Computed values

crystal; space group; system; method; remark; result; expt.
Pt₃In (100) surface; I4/mmm; 4.1 Å film; LDA; -; work function φ 5.1 eV; -
GeSi₁₅; Amm2; neutral Si vacancy defect (Vac(Si)) (site 3 of 11), 32-atom cell; r2SCAN; -; calculated HOMO-LUMO gap 0.000 eV; -
CaRuB; P4/nmm; (100) surface, 9.9 Å film; LDA; -; calculated Eg 0.0 eV; -
HgSnS (112̄0) surface; P3m1; 7.9 Å film; PBEsol; -; IP 4.6 eV; -
WMo₇; R3̄m; neutral Mo vacancy defect (Vac(Mo)) (site 2 of 3), 32-atom cell, Mo-rich; r2SCAN; -; defect formation enthalpy ΔHf 3.1 eV; -
Cd3Hg5Te8; Cm; -; SCAN0; -; "calculated widest gap in the density of states around EF 0.936 eV; calculated HOMO-LUMO gap 0.936 eV"; -
YScAsTe (112̄0) surface; R3m; 6.0 Å film; r2SCAN; -; work function φ 3.5 eV; -
Ir₂P₃N; P2₁; -; HSE06; -; "density 9.963 g/cm^3; mean nearest-neighbor separation 2.031 Å; a 5.507 Å; b-axis lattice constant 5.611 Å; c lattice constant 5.651 Å; conventional-cell β 110.3 deg"; -
CdSiPAs; I212121; Bi substituting for As, 10% Bi; HSE06; -; "calculated widest gap in the density of states around EF 1.694 eV; calculated HOMO-LUMO gap 1.694 eV"; -
Sc2C; P-3m1; Ir substituting for Sc, 1 in 18; HSE06; -; energy of substitution 0.4 eV; -
Ca3YAl8; P3m1; Na substituting for Ca (next to 12 Al and 4 Ca), 1 in 9; r2SCAN; -; energy of substitution 1.0 eV; -
ZrNbSb (100) surface; Pnma; 11.0 Å film; HSEsol; -; calculated Eg 0.0 eV; -
H₂MnAsO₅; C2/c; neutral As vacancy defect (Vac(As)), 36-atom cell; HSE06; "not the ground state; doubtful"; "calculated widest gap in the density of states around EF 2.464 eV; calculated HOMO-LUMO gap 2.464 eV; cell spin magnetic moment 11 Bohr magnetons; largest on-site spin moment 3.174 Bohr magnetons"; -
Ga4As3Sb; C2221; S substituting for As (site 1 of 2), 1 in 12; HSE06; -; "calculated widest gap in the density of states around EF 0.639 eV; calculated HOMO-LUMO gap 0.000 eV"; GaAs0.75Sb0.25 (alloy, F-43m): band gap 1.08 eV (film, 300 K, photoemission)
CrCo₄ (001) surface; I4/m; 6.9 Å film; r2SCAN; -; calculated Eg 0.0 eV; -
Ca₆YSe₈; Fm3̄m; neutral Se vacancy defect (Vac(Se)) (6-fold site), 30-atom cell; PBEsol; -; electronic DOS in a window of about ±0.4 eV centered on the Fermi energy 0.028 states/eV per atom; -
Sn2SiGe3; I-4m2; (100) surface, 8.4 Å film, hydrogen-capped; r2SCAN; -; calculated Eg (direct) 0.876 eV; -
Ta₁₃Nb₃; Amm2; neutral Ta vacancy defect (Vac(Ta)) (site 5 of 7), 32-atom cell; r2SCAN; doubtful; electronic DOS in a window of about ±0.4 eV centered on the Fermi energy 1.157 states/eV per atom; -
Ta₃NbC₄; Pm3̄m; -; LDA; doubtful: it includes the strain energy of another functional's geometry; excess enthalpy over a mechanical mixture of Fm3̄m NbC and Fm3̄m TaC -1.471 meV atom⁻¹; -
SiO2; Ibam; Ir substituting for Si (site 1 of 2), 1 in 12; PBEsol; -; "cell spin magnetic moment 1 Bohr magnetons; largest on-site spin moment 0.445 Bohr magnetons"; -
SnSiGe₂ (010) surface; Pmc2₁; 14.2 Å film, hydrogen-capped; PBEsol; -; CBM depth below vacuum 3.9 eV; -
AgHgSI (010) surface; P2₁2₁2₁; 3.8 Å film; HSE06; -; calculated Eg 3.1 eV; -
NbWC₂; Imm2; -; BEEF-vdW; -; electronic DOS in a window of about ±0.4 eV centered on the Fermi energy 0.522 states/eV per atom; -
SrYAgSSe₂ (110) surface; Cmcm; 3.9 Å film; MS1; doubtful: it includes the strain energy of another functional's geometry; surface energy γ 0.6 J/m²; -
HfZr₂PtTe₈; P3m1; Bi on the Te site (Bi(Te)) (site 3 of 8), 1 in 32; vdW-DF-C09; doubtful; electronic DOS in a window of about ±0.4 eV centered on the Fermi energy 0.300 states/eV per atom; -
CoPtAl₆; Cm; -; PET-OMat-S (machine-learned potential); -; atomic volume 15 Å³ per atom; -
La₄BiAs₂Se; P2/m; Sb on the Bi site (Sb(Bi)), 1 in 4; HSE06; doubtful: it includes the strain energy of another functional's geometry; energy of substitution -0.5 eV; -
Ir8SiO15; R3; close pair; r2SCAN; doubtful: it includes the strain energy of another functional's geometry; binding energy Eb of the defect pair (negative for attraction) 2.270 eV; -
SnPt₃S₅Te₃; P1; P on the Te site (P(Te)) (site 3 of 3), 1 in 6; HSE06+D3(BJ); doubtful: it includes the strain energy of another functional's geometry; energy of substitution 0.8 eV; -
Sc2Pd2Ge; C2/c; (110) surface, 9.5 Å film; PET-OMat-S (machine-learned potential); -; surface energy γ 1.3 J/m²; -
PdTa2Te6; C2/m; -; r2SCAN; doubtful: it includes the strain energy of another functional's geometry; heat of formation -0.4 eV per atom; -
Mg₂Pb₃S₅; C2/m; -; HSE06; -; "calculated widest gap in the density of states around EF 0.730 eV; calculated HOMO-LUMO gap 0.730 eV"; -